Simulation summary

- Pa2CuSi3 (P-6m2, no. 187): DFT-r2SCAN volume 18 Å^3/atom
- LaTaON2 (C2): DFT-r2SCAN volume 13 Å^3/atom
- Pd3Po2 (R32, no. 155): DFT-r2SCAN volume 23 Å^3/atom
- Sr7Ag2Al12O24 (R3m, no. 160): DFT-r2SCAN volume 19 Å^3/atom